Computed values

H-passivated Si(110) surface with one H bonded to each top-layer Si, band of the bend of SiH bonded to three Si (2 modes per cell) at the reacting site before the step Si-H* + HfCl4 → Si-HfCl3* + HCl, 1.3 nm² cell | r²SCAN+rVV10 (remark: not checked against measurements; this method's intensities are noisy on Si and Ge, and weak ones by twofold or more) | IR intensity per cell with the field normal to the surface 1.4 km/mol